{"formula": "Pu3SnH", "sg": "Pm-3m, #221", "xc": "DFT-r2SCAN", "reflectance (450 nm) [%]": 41, "reflectance (550 nm) [%]": 53, "reflectance (633 nm) [%]": 54, "reflectance (650 nm) [%]": 54}
{"formula": "BiSb2Se4", "sg": "Cmcm, #63", "xc": "r²SCAN+rVV10", "reflectance (450 nm) [%]": 58, "reflectance (550 nm) [%]": 57, "reflectance (633 nm) [%]": 55, "reflectance (650 nm) [%]": 54}
{"formula": "ScTaNi2Pt4", "sg": "Pmm2", "xc": "DFT-r2SCAN", "mean Bader basin volume (Sc) [Å³]": 9.1, "mean Bader basin volume (Ta) [Å³]": 12.1, "mean Bader basin volume (Ni) [Å³]": 11.5, "mean Bader basin volume (Pt) [Å³]": 18.4}
{"formula": "Eu(OH)At", "sg": "Pnma", "xc": "r²SCAN shifted to the HSE06 gap", "calculated onset above band gap [eV]": 0.72, "onset of direct absorption at 10 per μm [eV]": 3.33, "direct absorption at 589 nm [per μm]": 0.017, "efficiency of an ideal solar cell 0.5 μm thick by direct absorption [%]": 10.4}
{"formula": "potassium tetrafluoridobromate(III) (KBrF4)", "sg": "I4/mcm, #140", "xc": "DFT-r2SCAN", "energy above hull [meV/atom]": 0.0, "cohesive energy [eV/atom]": 2.69, "density [g/cm³]": 3.08}
{"formula": "Cu6TiTaS8", "sg": "P-4m2, #115", "xc": "DFT-r2SCAN", "plasma frequency [eV]": 1.53, "rms Fermi velocity [×10⁵ m/s]": 1.73, "resistivity times mean free path [×10⁻¹⁶ Ω m²]": 39.3, "lowest plasma frequency [eV]": 1.52, "highest plasma frequency [eV]": 1.55, "resistivity times mean free path along best axis [×10⁻¹⁶ Ω m²]": 37.7}
{"formula": "C12H26N2O10", "sg": "P-1, #2", "xc": "r²SCAN+rVV10", "bulk over shear modulus": 2.24, "longitudinal sound speed [km/s]": 4.73, "transverse sound speed [km/s]": 2.50, "mean sound speed [km/s]": 2.79, "Debye temperature [K]": 418, "minimum lattice thermal conductivity [W/(m K)]": 1.4}
{"formula": "Y6MgSi2S14", "sg": "P3, #143", "xc": "r²SCAN shifted to the HSE06 gap", "onset of direct absorption at 1 per μm [eV]": 3.48, "calculated onset above band gap [eV]": 0.39, "onset of direct absorption at 10 per μm [eV]": 3.81, "direct absorption at 589 nm [per μm]": 0.00, "efficiency of an ideal solar cell 0.5 μm thick by direct absorption [%]": 1.6}
{"formula": "K2GeSi6O15", "sg": "Cc", "xc": "DFT-r2SCAN", "calculated least direct gap [eV]": 5.48}
{"formula": "CrRh4", "sg": "I4/m", "xc": "DFT-r2SCAN", "bulk modulus [GPa]": 236}
{"formula": "NaTlBaCl6", "sg": "P312", "xc": "DFT-HSE06", "calculated band gap [eV]": 3.73}
{"formula": "Y3Cu4Zn2", "sg": "C2/m", "xc": "DFT-r2SCAN", "mean Bader charge (Y) [e]": 1.68, "mean Bader charge (Cu) [e]": -0.92, "mean Bader charge (Zn) [e]": -0.68}